DFT results

Ta$_2$TiNb$_3$Pt$_2$ (C2) by r2SCAN meta-GGA -> reflectance R at λ = 589 nm 64.66 %, refractive index at a wavelength of 589 nm 3.994, extinction coefficient k at 589 nm 4.503, refractive index at a wavelength of 193 nm 1.783, extinction coefficient k at 193 nm 2.606
Cu$_2$GeTe$_3$ (Cmc2$_1$) by r2SCAN meta-GGA -> reflectance R at λ = 589 nm 36.37 %, refractive index at a wavelength of 589 nm 3.237, extinction coefficient k at 589 nm 1.548, refractive index at a wavelength of 193 nm 1.891, extinction coefficient k at 193 nm 2.187
W$_2$CoPt$_5$ (Amm2) by r2SCAN meta-GGA -> reflectance R at λ = 589 nm 61.15 %, refractive index at a wavelength of 589 nm 4.442, extinction coefficient k at 589 nm 4.015, refractive index at a wavelength of 193 nm 1.332, extinction coefficient k at 193 nm 2.171
V2SeS (Pmc21) by MS-B86bl -> reflectance R at λ = 589 nm 48.88 %, refractive index at a wavelength of 589 nm 3.319, extinction coefficient k at 589 nm 2.705, refractive index at a wavelength of 193 nm 2.002, extinction coefficient k at 193 nm 2.316
BePb3S4 (P-43m) by r2SCAN meta-GGA -> reflectance R at λ = 589 nm 31.02 %, refractive index at a wavelength of 589 nm 3.076, extinction coefficient k at 589 nm 1.106, refractive index at a wavelength of 193 nm 1.239, extinction coefficient k at 193 nm 1.778
CaAl$_2$O$_4$ (P2$_1$/m), K replacing Ca, 1 in every 4 substituted by r2SCAN meta-GGA (remark: doubtful: the moment doesn't fit the electron count, so bands are partly filled on this k-mesh) -> reflectance R at λ = 589 nm 3.867 %, refractive index at a wavelength of 589 nm 1.478, extinction coefficient k at 589 nm 0.097, refractive index at a wavelength of 193 nm 2.049, extinction coefficient k at 193 nm 0.099
Na$_6$AsPS$_8$ (Pm) by r²SCANh -> reflectance R at λ = 589 nm 10.12 %, refractive index at a wavelength of 589 nm 1.933, extinction coefficient k at 589 nm 0.000, refractive index at a wavelength of 193 nm 2.173, extinction coefficient k at 193 nm 0.931
Pt2CoAl3 (P4/mmm) by DFT (PBEsol) -> reflectance R at λ = 589 nm 48.88 %, refractive index at a wavelength of 589 nm 2.892, extinction coefficient k at 589 nm 2.735, refractive index at a wavelength of 193 nm 2.238, extinction coefficient k at 193 nm 2.151
PdPtNi$_3$GeSi$_3$ (Pm) by vdW-DF2 -> reflectance R at λ = 589 nm 59.26 %, refractive index at a wavelength of 589 nm 3.040, extinction coefficient k at 589 nm 3.678, refractive index at a wavelength of 193 nm 1.306, extinction coefficient k at 193 nm 2.248
La4Pt4MgIn (P4/m) by r²SCAN-L -> reflectance R at λ = 589 nm 43.34 %, refractive index at a wavelength of 589 nm 2.488, extinction coefficient k at 589 nm 2.323, refractive index at a wavelength of 193 nm 1.077, extinction coefficient k at 193 nm 2.038
LaAgSeSO$_8$ (P3m1) by DFT (PBEsol) -> reflectance R at λ = 589 nm 10.63 %, refractive index at a wavelength of 589 nm 1.967, extinction coefficient k at 589 nm 0.000, refractive index at a wavelength of 193 nm 2.193, extinction coefficient k at 193 nm 0.560
Hf$_2$MoO$_6$ (C2/m) by MS0 -> reflectance R at λ = 589 nm 16.75 %, refractive index at a wavelength of 589 nm 2.385, extinction coefficient k at 589 nm 0.029, refractive index at a wavelength of 193 nm 2.523, extinction coefficient k at 193 nm 0.788
ZnYInGeN$_4$ (C2) by TPSSh -> reflectance R at λ = 589 nm 20.36 %, refractive index at a wavelength of 589 nm 2.645, extinction coefficient k at 589 nm 0.002, refractive index at a wavelength of 193 nm 2.444, extinction coefficient k at 193 nm 1.804
Ca$_2$AgCu$_3$P$_4$ (P$\bar{4}$m2) by PBEsol+D3(BJ) -> reflectance R at λ = 589 nm 42.17 %, refractive index at a wavelength of 589 nm 3.439, refractive index at a wavelength of 193 nm 1.527, extinction coefficient k at 193 nm 1.964
PdNi$_2$AuIn$_6$ (Pm) by BEEF-vdW -> reflectance R at λ = 589 nm 62.76 %, refractive index at a wavelength of 589 nm 3.312, extinction coefficient k at 589 nm 4.121, refractive index at a wavelength of 193 nm 0.897, extinction coefficient k at 193 nm 1.922
Hf$_2$IrSi$_2$ (P4/mbm) by DFT (PBEsol) -> reflectance R at λ = 589 nm 49.64 %, refractive index at a wavelength of 589 nm 4.526, refractive index at a wavelength of 193 nm 2.407, extinction coefficient k at 193 nm 2.530